DFT results

Ta [Im-3m], one-dimensional strain normal to (100), laterally clamped
functional: r2SCAN
remark: past the first instability in r2SCAN
spacing of the Ta-Ta neighbours stretched most by the load at 57% strain in tension: 5.186 angstrom
spacing of the Ta-Ta neighbours stretched most by the load at 60% strain in tension: 5.285 angstrom
spacing of the Ta-Ta neighbours stretched most by the load at 63% strain in tension: 5.384 angstrom
spacing of the Ta-Ta neighbours stretched most by the load at 66% strain in tension: 5.483 angstrom
spacing of the Ta-Ta neighbours stretched most by the load at 69% strain in tension: 5.582 angstrom